| formula | case | functional | remark | vertical level above valence band of InAs (charge -1 to -2) [eV] | relaxation energy after the vertical transition (charge -1 to -2) [eV] | vertical level above valence band of InAs (charge -2 to -1) [eV] | relaxation energy after the vertical transition (charge -2 to -1) [eV] | mass-weighted displacement ΔQ between the charge states (-1/-2) [amu^½ Å] |
|---|---|---|---|---|---|---|---|---|
| In_As near the HfO2/In-terminated InAs(001) interface | 1.1 Å into the InAs from interface 2, the lower cation-terminated (001) face of InAs against HfO2, at a site bonded to 4 In | HSE06 | one site in one model; one charge is only metastable; this method missed its lab check | 1.05 | 0.30 | 0.48 | 0.27 | 3.8 |